amorphous InGaZnO4, In atom (with a share of the trapped electrons; neighbours O at 2.11, 2.27, 2.32, 2.40 and 2.44 Å; nearest metal Ga at 2.65 Å; 2.29 Å from the defect) at an O vacancy holding one H (charge -1; as H on metal; the missing O was bonded to 3 In and 1 Ga; nearest metals Ga at 2.0 Å, Ga at 2.2 Å, In at 2.3 Å, In at 2.3 Å and In at 2.9 Å) by r²SCAN (remark: a learned potential made the glass; metals trap two of the electrons, and in HSE06 such forms are almost never as stable as charge +1; includes a lasting rearrangement of the glass) -> increase in s-electron count within the atomic sphere relative to the same atom without the defect 0.15